Ti adatom on free-standing monolayer 2H-MoTe<sub>2</sub> / HSE06 hybrid DFT (remark: the same atoms are lower as another defect; such sites, shapes and spins missed their lab check) / total spin moment, charge state +2: 2 μB / nearest-neighbor distance of the Ti atom (to Te) in the +2 charge state: 2.73 Å / height of titanium above the surface atomic plane of the 2D layer (charge state +2): 1.68 Å / Bader charge of the Ti atom in charge state +2: 1.24 e / total spin moment, charge state +1: 3 μB / nearest-neighbor distance of the Ti atom (to Te) in the +1 charge state: 2.82 Å
a-HfO<sub>2</sub>/a-InGaZn<sub>4</sub>O<sub>7</sub> interface with a nearby oxygen vacancy, 1.8 Å into the amorphous InGaZn4O7 from interface 1, total charge 0, reaction: the O vacancy + H2 → 2 H on its cations / r2SCAN meta-GGA (remark: one path at one site in one model; more than one step, with one saddle converged; not checked against measurements) / backward barrier: 1.14 eV
the first transition state in the aqueous oxidation of the Si-H bond of Si(SiH3)(OH)2-H (a cluster model of silicon) by HO2⁻, 3 further explicit waters, etchant at 1 mol/L, multistep oxidation; at this point: Si-O forms / B3LYP-D4/C-PCM / Si-H bond distance (bond to the leaving group): 1.508 Å / imaginary-mode frequency ν<sub>i</sub> (magnitude): 88 1/cm / silicon–oxygen separation along the forming bond: 2.247 Å / angle θ between the incipient bond and the bond to the leaving group (LG): 177 degrees
4H-SiC, H–N complex (H<sub>i</sub>–N<sub>i</sub>), 4H polytype, charge 0, Cs symmetry, atom: the defect's H, with 1 C as neighbours / r2SCAN meta-GGA / highest single-atom vibrational wavenumber with all other atoms frozen: 2868 1/cm / single-atom vibrational frequency along the axis of intermediate stiffness with all other atoms frozen: 1466 1/cm / lowest vibrational wavenumber from the single-atom partial Hessian (all other atoms frozen): 1080 1/cm
the gas-phase dissociative ionization e⁻ + TiCl3(NEt2) → TiCl2(NEt2)⁺ (rearranged) + Cl + 2 e⁻ / ωB97M-V//ωB97X-D3(BJ) (remark: not checked against measurements) / 0 K thermochemical threshold energy: 11.43 eV
gaseous FeOF2, name: difluorooxoiron / B2GP-PLYP-D3(BJ)//ωB97X-D3(BJ) (remark: not checked against measurements; the double hybrid and the other functionals disagree; spin-contaminated; an electronic state is unsure) / AEA: 4.92 eV
gas-phase reaction Zr(NH2)4 → Zr(NH2)3 + NH2 / ωB97M-V//PBE0-D3(BJ) (remark: not checked against measurements) / bond dissociation enthalpy at 298 K: 416.2 kJ mol⁻¹ / reaction Gibbs free energy at 298 K and 1 bar: 372 kJ mol⁻¹ / reaction Gibbs free energy at 500 K and 1 bar: 342 kJ mol⁻¹ / reaction Gibbs free energy at 700 K and 1 bar: 313 kJ mol⁻¹
B2 ZrRu (Pm-3m, no. 221) / r2SCAN + Boltzmann transport with electron-phonon scattering (remark: this method missed its lab check on Hall coefficients for a constant mean free path) / ordinary low-field Hall coefficient R<sub>H</sub> at 295 K (negative for electrons): 10.4 ×10⁻¹⁰ m³/C / Hall mobility limited by electron-phonon scattering at T = 295 K: 170 cm²/Vs
interstitial Cl in amorphous Ga-Zn oxide (Ga:Zn = 1:1), at a site where it rests at charge -1 as a chloride ion, with Cl bonded to Zn at 2.19 Å, Zn at 2.84 Å, Fermi level at the conduction band minimum, against ½Cl2 / HSE06 hybrid DFT (remark: a learned potential made the glass; not checked against measurements; one site in one model; includes a lasting rearrangement of the glass) / E<sub>f</sub> (q = -1): -1.90 eV
InGaZnO<sub>4</sub> in the amorphous state, O atom (bonded to 3 Ga; 3.82 Å from the defect) at an O vacancy holding two H (charge +2; as one H on metal and a hydroxyl; the missing O was bonded to 2 In and 1 Zn; nearest metals In at 2.0 Å, In at 2.3 Å, Zn at 2.7 Å, Ga at 3.4 Å and Ga at 3.6 Å) / r2SCAN meta-GGA (remark: such values missed their lab check; a learned potential made the glass; the structure isn't a minimum in HSE06) / ¹⁷O quadrupole coupling C_Q (eQV_zz/h): 4.98 MHz / quadrupole asymmetry parameter η: 0.28
CH3NC adsorbed on Al-terminated γ-TiAl(110) / rev-vdW-DF2 / net charge of the adsorbed species by Bader analysis: -2.02 e / ΔΦ (after minus before adsorption) at one adsorbate per 1.37 nm²: -0.31 eV / upper end of the adsorbate's harmonic vibrational spectrum: 2990 1/cm
Pd2Si (P-62m), 0.2 at.% excess Pd / r2SCAN + dilute-defect thermodynamics (remark: this method missed its lab check on diffusion in compounds; a lower path may exist; may depend on the cell's size; the crystal distorts easily, so it may depend on the cell) / Q<sub>eff</sub> for c-axis diffusion via divacancies at 300 °C, E<sub>f</sub> + E<sub>m</sub>: 2.14 eV
gas-phase dissociation LaCl2(OMe) → LaCl2 + OCH3 / CCSD(T)//ωB97X-D3(BJ) (remark: not checked against measurements) / ΔE<sub>diss</sub>(0 K): 5.08 eV
α-quartz SiO2 (P3221), B on Si's site next to B on Si's site, charge -1, spin 1/2, about C1 symmetry, nucleus: Si with 4 O at 1.60 to 1.63 Å, 3.81 Å from the atom with the most spin / r2SCAN on HSE06 geometries (remark: the isotropic part lacks core polarization) / isotropic hyperfine interaction with the ²⁹Si nucleus: -1.16 MHz / axial spin-dipolar term b of the ²⁹Si A-tensor (A∥ = a<sub>iso</sub> + 2b): -0.61 MHz
gas-phase dissociative electron attachment e⁻ + MgCp2 → MgCp + Cp⁻ / r2SCAN-D4//ωB97X-D3(BJ) (remark: not checked against measurements) / 0 K thermochemical threshold energy: 1.62 eV
zinc-blende InAs (F-43m, no. 216), Cu interstitial, with the pure elements as reservoirs / r2SCAN+rVV10 with HSE06 band edges (remark: a lower state may be missing; not checked against measurements) / formation energy with the Fermi level at midgap: 0.84 eV / most stable charge state with the Fermi level at midgap: 1 e
O at the coincidence boundary between Cu (111) and hexagonal wurtzite AlN (000-1) terminated by N, one solute atom per 0.72 nm², matched at 13:9 surface cells, rotated by 13.9°, AlN strained by -2.2% and -2.2% / r2SCAN meta-GGA (remark: not checked against measurements; an idealized interface, with no sites tried inside the AlN; a lower, rearranged form isn't counted) / min E<sub>seg</sub> vs. interstitial solute in bulk Cu (E<sub>seg</sub> < 0: segregation favored): -0.96 eV
anatase (TiO<sub>2</sub>), Si interstitial / r2SCAN with HSE06 band edges + a hydrogenic model with r2SCAN's band mass (remark: a lower state may be missing; the host's gap is unsure) / ε(+1/0) − E<sub>v</sub>: 3.63 eV / E<sub>c</sub> − ε(+1/0): 0.00 eV
a 2-atom Ag cluster on monolayer 1T-HfS2, unreacted with the surface / rev-vdW-DF2 (remark: the same calculation in r2SCAN+rVV10 missed its lab check) / energy of the heaped or upright form less the flat-lying form: 0.11 eV
PO* dissociation into O* + P* over Si-terminated IrSi(011) (axis order b < a < c) / harmonic transition-state theory on rev-vdW-DF2 (remark: this method missed its lab check on barriers) / log10(k<sub>f</sub>/s⁻¹) at 200 °C: -0.6 / log10(k<sub>f</sub>/s⁻¹) at 300 °C: 1.8 / log10(k<sub>f</sub>/s⁻¹) at 400 °C: 3.6 / log10(k<sub>rev</sub>/s⁻¹) at 300 °C, per site at unit coverages: 12.6
Mo<sub>2</sub>N (I4<sub>1</sub>/amd, no. 141), vacancy-mediated migration of Mn, on Mo's site, paired with a vacancy of Mo / r2SCAN meta-GGA (remark: this method missed its lab check; the host's order may not be its lowest; the perfect host can distort, which makes this less sure; may not be converged with the cell's size; a lower path may be missing) / diffusion activation energy at constant vacancy concentration: 2.85 eV
a (001) superlattice of rutile TiO2 and SiO2, 1 and 3 cation planes in turn, stress-free, space group Cmmm, the ideal rutile cell's axes a ≤ b / r2SCAN+rVV10 (remark: this method missed its lab check; undoped rutile TiO2 comes out much too soft) / ω<sub>soft</sub> (E ∥ a): 156 1/cm / soft-mode frequency ω<sub>s</sub> in the b direction: 156 1/cm / soft-mode frequency along the c axis: 304 1/cm / ratio of the soft-mode dielectric strength to the ionic permittivity along a: 0.40 / soft-mode dielectric strength normalised to the sum over all polar phonons (E ∥ b): 0.40 / relative contribution of the soft mode to the lattice dielectric constant along c: 0.12
amorphous ternary oxide containing indium and gallium in a mole ratio of 1 to 1, O atom (of those within 4 Å) whose 1s level changes most at interstitial H (charge -1) / HSE06 on r2SCAN geometries (remark: such values missed their lab check; a learned potential made the glass; some sites include a lasting rearrangement of the glass; most sites probably have a lower form) / site-averaged magnitude of C_Q for ¹⁷O (16 sites): 4.06 MHz / ¹⁷O NMR quadrupolar coupling magnitude abs(C_Q), lowest of 16 sites: 1.73 MHz / maximum absolute nuclear quadrupole coupling constant C_Q of oxygen-17 among 16 sites: 6.09 MHz / SD (1σ) of abs(C_Q) for ¹⁷O over 16 sites: 1.37 MHz / site-averaged magnitude of C_Q for ¹⁷O coordinated to 2 In and 1 Ga (5 sites): 4.41 MHz / site-averaged magnitude of C_Q for ¹⁷O coordinated to 1 In and 2 Ga (6 sites): 5.02 MHz
Ge-H hydrolysis of Ge(GeH<sub>3</sub>)<sub>3</sub>-H by H2O (Ge cluster model, aqueous), 3 further explicit waters, in pure water, direct path with no adduct / r2SCAN-D4/SMD//B3LYP-D4 (remark: this method missed its lab check; the change with temperature is unreliable; ωB97M-V's barriers for Ge and SiGe are far above those from measured etch rates) / base-10 logarithm of the per-bond Eyring rate (s⁻¹) in neat water at 80 °C: -14.8 / base-10 logarithm of the per-bond Eyring rate (s⁻¹) in neat water at 160 °C: -11.3
clean Ru(0001) compared with amorphous SiO<sub>2</sub> with an OH density of 4.1 nm⁻², initial uptake of bis(ethylcyclopentadienyl)ruthenium after the inhibitor benzotriazole (100 Pa; a layer with a one-molecule gap in each cell wherever it stays), precursor at 10 Pa / transition-state theory on rev-vdW-DF2//r2SCAN+rVV10 (no better than guessing on published processes) (remark: this method missed its lab check on sticking probabilities; first steps on ideal surfaces, not a film's selectivity; one patch of a glass that a learned potential made; the limits are for a further step that takes 1 s or no time; the slab has a lower form; this approach missed its lab check on selectivity; uptake on Ru(0001) may be too high; uptake on SiO2 may be too low) / lower limit of log10 r<sub>uptake</sub>(Ru(0001)) − log10 r<sub>uptake</sub>(SiO<sub>2</sub>) at 150 °C: 14.2 / upper end of the range of log10(rate on Ru(0001) / rate on SiO<sub>2</sub>) for uptake at 150 °C: 20.2
monoclinic HfO<sub>2</sub> (P2<sub>1</sub>/c, no. 14), Y-for-Hf substitution, charge -1, no free-carrier scattering, averaged over directions / PBEsol (partly with r2SCAN force constants) + T-matrix and Boltzmann transport (remark: the same calculation in r2SCAN missed its lab check on dopants that give free carriers; the defect's scattering is probably a little low; the host's anharmonic force constants fit less well than usual) / defect concentration for a 10% reduction in lattice thermal conductivity at 300 K: 1.8e+20 cm^-3
the gas-phase dissociative electron attachment e⁻ + TiOF2 → TiOF⁻ + F / r2SCAN-D4//ωB97X-D3(BJ) (remark: not checked against measurements; a ground state's spin is unsure) / 0 K thermochemical threshold energy: 4.99 eV
pair of neutral Cl and Ru atoms in vacuum, lowest electronic state found, relative to the separate atoms / scalar-relativistic r2SCAN (remark: not checked against measurements) / pair potential V(r) at r = 0.25 Å: 8045.6 eV / pair potential V(r) at r = 0.3 Å: 5322.0 eV / pair potential V(r) at r = 0.35 Å: 3704.3 eV / pair potential V(r) at r = 0.4 Å: 2584.9 eV / pair potential V(r) at r = 0.45 Å: 1845.7 eV / pair potential V(r) at r = 0.5 Å: 1356.1 eV
single layer of SnS-type GeSe, at -1% biaxial strain, in a form with the cell's two metals shifted opposite ways, on the polar form's lattice / r2SCAN+rVV10 (remark: not checked against measurements; the gap closes away from the polar form, so it's sensitive to the k-mesh) / energy measured from that of the polar phase: 222.15 meV per 4-atom cell
second transition state in the aqueous cleavage of the Si-C bond of SiF3-CH2SiH3 (a cluster model of SiC or SiCO) by F⁻, 3 further explicit waters, etchant at 1 mol/L, associative path; at this point: Si-O forms / ωB97M-V/SMD//B3LYP-D4 / WBI(Si–C_leaving): 0.72 / IAO charge on the central Si atom: 1.93 e / net atomic charge of the leaving C from IAO population analysis: -1.14 e / Wiberg bond index (WBI) for the incipient Si–O bond: 0.11
SiH<sub>3</sub>CH<sub>3</sub>_ad → SiH<sub>2</sub>CH<sub>3</sub>_ad + H_ad on TiSi<sub>2</sub>(021) (C49 phase, Si termination, axes b > c > a) / harmonic transition-state theory on r2SCAN+rVV10//rev-vdW-DF2 (remark: the same calculation in rev-vdW-DF2 missed its lab check on barriers; DFT didn't follow the whole path) / log10(k<sub>f</sub>/s⁻¹) at 200 °C: 12.8 / log10(k<sub>f</sub>/s⁻¹) at 300 °C: 12.6 / log10(k<sub>f</sub>/s⁻¹) at 400 °C: 12.5 / log10(k<sub>rev</sub>/s⁻¹) at 300 °C, per site at unit coverages: 1.8 / log10 of the reactive uptake coefficient per gas-surface collision at T = 300 °C: -0.5
clean Si(001)-2×1, with one As atom just under the site, reaction BH3(g) → BH2* + H* (dissociative adsorption) at the two atoms of one dimer (bare Si and bare Si), 2.36 nm² cell / transition-state theory on HSE06-D3(BJ)//r2SCAN+rVV10 (remark: r2SCAN+rVV10 missed its lab check on barriers; its electronic state is in doubt) / log10 k (s⁻¹) for barrier crossing from the adsorbed state, 400 °C: 11.7 / log10 k (s⁻¹) for barrier crossing from the adsorbed state, 600 °C: 12.1 / log10 k (s⁻¹) for barrier crossing from the adsorbed state, 800 °C: 12.3 / log10 k (s⁻¹) for barrier crossing from the adsorbed state, 1000 °C: 12.4